Compound, Space group, Theory, Result
La2PtGa2, C2/m, DFT-r2SCAN, main component Vzz of the EFG tensor at Pt 43.1 ×10²¹ V/m²; asymmetry parameter of the electric field gradient at Pt 0.05
La5Ir2Sn, #140, DFT-r2SCAN, main component Vzz of the EFG tensor at Ir -7.30 ×10²¹ V/m²; asymmetry parameter of the electric field gradient at Ir 0.83; unsigned quadrupole coupling constant (QCC) of Ir 144 MHz; highest ν_NQR(Ir) 79.8 MHz
Pt2HfGa, #194, DFT-r2SCAN, main component Vzz of the EFG tensor at Pt -16.0 ×10²¹ V/m²; asymmetry parameter of the electric field gradient at Pt 0.00
Pd6AuSn, C2/m, DFT-r2SCAN, main component Vzz of the EFG tensor at Au -0.53 ×10²¹ V/m²; asymmetry parameter of the electric field gradient at Au 0.56; unsigned quadrupole coupling constant (QCC) of Au 7.00 MHz; highest ν_NQR(Au) 3.68 MHz
W2RhIr, #25, DFT-r2SCAN, main component Vzz of the EFG tensor at Ir -6.00 ×10²¹ V/m²; asymmetry parameter of the electric field gradient at Ir 0.24; unsigned quadrupole coupling constant (QCC) of Ir 118 MHz; highest ν_NQR(Ir) 59.7 MHz
PdPt2Ag6, #12, DFT-r2SCAN, main component Vzz of the EFG tensor at Pt 2.91 ×10²¹ V/m²; asymmetry parameter of the electric field gradient at Pt 0.87
Ni5IrZn4, #123, DFT-r2SCAN, main component Vzz of the EFG tensor at Ir 1.54 ×10²¹ V/m²; asymmetry parameter of the electric field gradient at Ir 0.00; unsigned quadrupole coupling constant (QCC) of Ir 30.5 MHz; highest ν_NQR(Ir) 15.2 MHz
HfIrAl, #62, DFT-r2SCAN, main component Vzz of the EFG tensor at Ir -28.9 ×10²¹ V/m²; asymmetry parameter of the electric field gradient at Ir 0.99
YHfPt, #129, DFT-r2SCAN, main component Vzz of the EFG tensor at Hf 6.23 ×10²¹ V/m²; unsigned quadrupole coupling constant (QCC) of Hf 508 MHz; highest ν_NQR(Hf) 109 MHz
BaAuGa2, #63, DFT-r2SCAN, main component Vzz of the EFG tensor at Au 13.5 ×10²¹ V/m²; asymmetry parameter of the electric field gradient at Au 0.97
AuCrO2, #166, r²SCAN+U, main component Vzz of the EFG tensor at Au -19.3 ×10²¹ V/m²; asymmetry parameter of the electric field gradient at Au 0.00; unsigned quadrupole coupling constant (QCC) of Au 255 MHz; highest ν_NQR(Au) 128 MHz
Y3IrCu3, #12, DFT-r2SCAN, main component Vzz of the EFG tensor at Ir -19.4 ×10²¹ V/m²; asymmetry parameter of the electric field gradient at Ir 0.58; unsigned quadrupole coupling constant (QCC) of Ir 382 MHz; highest ν_NQR(Ir) 202 MHz
Ba2IrAu, #11, DFT-r2SCAN, main component Vzz of the EFG tensor at Ir 7.42 ×10²¹ V/m²; asymmetry parameter of the electric field gradient at Ir 0.15; unsigned quadrupole coupling constant (QCC) of Ir 146 MHz; highest ν_NQR(Ir) 73.4 MHz; main component Vzz of the EFG tensor at Au 15.7 ×10²¹ V/m²; asymmetry parameter of the electric field gradient at Au 0.34
Fr2NaAu2, #15, DFT-r2SCAN, main component Vzz of the EFG tensor at Au -14.8 ×10²¹ V/m²; asymmetry parameter of the electric field gradient at Au 0.62; unsigned quadrupole coupling constant (QCC) of Au 195 MHz; highest ν_NQR(Au) 104 MHz
C10H18AuClCuN4O4, #20, r²SCAN+rVV10, main component Vzz of the EFG tensor at Au -95.2 ×10²¹ V/m²; asymmetry parameter of the electric field gradient at Au 0.03
Ca3Au2Ga, P4/mmm, DFT-r2SCAN, main component Vzz of the EFG tensor at Au -3.09 ×10²¹ V/m²; asymmetry parameter of the electric field gradient at Au 0.00; unsigned quadrupole coupling constant (QCC) of Au 40.9 MHz; highest ν_NQR(Au) 20.5 MHz
Ba2Pt2Sn, C2/c, DFT-r2SCAN, main component Vzz of the EFG tensor at Pt 33.0 ×10²¹ V/m²; asymmetry parameter of the electric field gradient at Pt 0.32
Ag2HgGeTe2Se2, C2, r²SCAN+rVV10, main component Vzz of the EFG tensor at Te -39.7 ×10²¹ V/m²
Hf6MnPt2, #38, DFT-r2SCAN, main component Vzz of the EFG tensor at Pt -28.9 ×10²¹ V/m²; asymmetry parameter of the electric field gradient at Pt 0.91
Ba3NiAu, #12, r²SCAN+rVV10, main component Vzz of the EFG tensor at Ni 1.56 ×10²¹ V/m²; asymmetry parameter of the electric field gradient at Ni 0.17; unsigned quadrupole coupling constant (QCC) of Ni 6.10 MHz; highest ν_NQR(Ni) 3.07 MHz; main component Vzz of the EFG tensor at Au 8.05 ×10²¹ V/m²; asymmetry parameter of the electric field gradient at Au 0.24
CmIr2, #227, DFT-r2SCAN, main component Vzz of the EFG tensor at Ir -23.1 ×10²¹ V/m²; asymmetry parameter of the electric field gradient at Ir 0.00; unsigned quadrupole coupling constant (QCC) of Ir 455 MHz; highest ν_NQR(Ir) 228 MHz
SrPtAuAl5, #44, DFT-r2SCAN, main component Vzz of the EFG tensor at Au 3.31 ×10²¹ V/m²; asymmetry parameter of the electric field gradient at Au 0.76; unsigned quadrupole coupling constant (QCC) of Au 43.7 MHz; highest ν_NQR(Au) 23.9 MHz
RbAg2IrCl8, #2, r²SCAN+rVV10, main component Vzz of the EFG tensor at Ag -1.16 ×10²¹ V/m²; asymmetry parameter of the electric field gradient at Ag 0.70
CoNiPt2, #47, DFT-r2SCAN, main component Vzz of the EFG tensor at Pt 8.41 ×10²¹ V/m²; asymmetry parameter of the electric field gradient at Pt 0.15
Cs2HgPdF6, I4/mmm, DFT-r2SCAN, main component Vzz of the EFG tensor at Cs -0.116 ×10²¹ V/m²; unsigned quadrupole coupling constant (QCC) of Cs 0.0096 MHz; highest ν_NQR(Cs) 0.0021 MHz; main component Vzz of the EFG tensor at Hg -38.6 ×10²¹ V/m²; asymmetry parameter of the electric field gradient at Hg 0.00
TaVMn2Ir2Al2, #115, DFT-r2SCAN, main component Vzz of the EFG tensor at Ir -0.57 ×10²¹ V/m²; asymmetry parameter of the electric field gradient at Ir 0.70; unsigned quadrupole coupling constant (QCC) of Ir 11.2 MHz; highest ν_NQR(Ir) 6.03 MHz
6H-perovskite LiBa3Os2O9, -, DFT-r2SCAN, main component Vzz of the EFG tensor at Os -4.60 ×10²¹ V/m²; asymmetry parameter of the electric field gradient at Os 0.00; unsigned quadrupole coupling constant (QCC) of Os 95.7 MHz; highest ν_NQR(Os) 47.8 MHz
NaNd2OsO6, #14, DFT-r2SCAN, main component Vzz of the EFG tensor at Os 4.15 ×10²¹ V/m²; asymmetry parameter of the electric field gradient at Os 0.19
CaZr2Ir2, #139, DFT-r2SCAN, main component Vzz of the EFG tensor at Ir -25.4 ×10²¹ V/m²; asymmetry parameter of the electric field gradient at Ir 0.00; unsigned quadrupole coupling constant (QCC) of Ir 502 MHz; highest ν_NQR(Ir) 251 MHz
ZrPt2Cu2, #12, DFT-r2SCAN, main component Vzz of the EFG tensor at Pt -10.3 ×10²¹ V/m²; asymmetry parameter of the electric field gradient at Pt 0.42
LaNiIr, #74, DFT-r2SCAN, main component Vzz of the EFG tensor at La -1.27 ×10²¹ V/m²; asymmetry parameter of the electric field gradient at La 0.22; unsigned quadrupole coupling constant (QCC) of La 6.33 MHz; highest ν_NQR(La) 1.35 MHz
BaPt2ZnSn, I-4m2, DFT-r2SCAN, main component Vzz of the EFG tensor at Pt 15.7 ×10²¹ V/m²; asymmetry parameter of the electric field gradient at Pt 0.95